Simulation summary

crystal	space group	system	functional	remark	result
FePtNi2	#187	+1.2% uniaxial strain along [1-100]	EAM (force field)	-	energy relative to the unstrained cell 0.625 meV/atom; uniaxial stress, positive in tension 1.434 GPa
Ba2CaOsO6	Fm-3m	+1.5% biaxial strain in the (111) plane	PET-OMat-S (machine-learned potential)	-	energy relative to the unstrained cell 3.746 meV/atom; mean in-plane stress, positive in tension 2.597 GPa
rutile-type ZrO2	P42/mnm	-0.5% biaxial strain in the (001) plane	DFT (PBEsol)	-	energy relative to the unstrained cell 0.812 meV/atom; mean in-plane stress, positive in tension -1.717 GPa
GeSb2S4	#160	-0.75% biaxial strain in the (0001) plane	DFT (LDA)	-	energy relative to the unstrained cell 0.794 meV/atom; mean in-plane stress, positive in tension -0.822 GPa
HfTiO4	C2/m	-1.5% uniaxial strain along [010]	DFT (PBEsol)	-	energy relative to the unstrained cell 2.334 meV/atom; uniaxial stress, positive in tension -3.805 GPa
SnGe3O8	#12	-1% biaxial strain in the (001) plane	DFT (PBE)	-	energy relative to the unstrained cell 2.259 meV/atom; mean in-plane stress, positive in tension -3.234 GPa
brookite (TiO2)	-	+1.5% biaxial strain in the (100) plane	SevenNet-0 (machine-learned potential)	-	energy relative to the unstrained cell 3.699 meV/atom; mean in-plane stress, positive in tension 3.502 GPa
Al4PAs3	#25	+2.25% biaxial strain in the (001) plane, other dimensions held	GFN1-xTB (tight binding)	-	energy relative to the unstrained cell 9.510 meV/atom; mean in-plane stress, positive in tension 2.979 GPa
Rh3Te8	#148	-2.25% uniaxial strain along [1-100], other dimensions held	DFT (PBEsol)	doubtful	energy relative to the unstrained cell 5.483 meV/atom
Sr3Ni2O5	Immm	+1.2% biaxial strain in the (100) plane	PET-OMat-S (machine-learned potential)	-	energy relative to the unstrained cell 2.807 meV/atom; mean in-plane stress, positive in tension 2.561 GPa
Nb2W2Mo	#12	-1% biaxial strain in the (001) plane	PET-OMAD-S (machine-learned potential)	-	energy relative to the unstrained cell 3.047 meV/atom; mean in-plane stress, positive in tension -2.937 GPa
NbW3	#65	+3% biaxial strain in the (001) plane, other dimensions held	MACE-MPA-0 (machine-learned potential)	-	energy relative to the unstrained cell 60.17 meV/atom; mean in-plane stress, positive in tension 17.59 GPa
Ge4Si3	#160	-3.6% biaxial strain in the (0001) plane, other dimensions held	DFT (PBE)	-	energy relative to the unstrained cell 37.05 meV/atom; mean in-plane stress, positive in tension -8.005 GPa
Ga4SeS3	-	2D sheet, -0.8% uniaxial strain in its plane, at right angles to a shortest lattice vector	DFT (r2SCAN)	-	energy relative to the unstrained cell 0.592 meV/atom; uniaxial stress, positive in tension -0.694 N/m
Li2N2S3O3	C2	+2% uniaxial strain along [100], other dimensions held	PBE+D3	-	energy relative to the unstrained cell 1.028 meV/atom; uniaxial stress, positive in tension 1.169 GPa
SrCaTi2O6	#65	+2% biaxial strain in the (001) plane	DFT (PBE)	-	energy relative to the unstrained cell 8.011 meV/atom; mean in-plane stress, positive in tension 5.540 GPa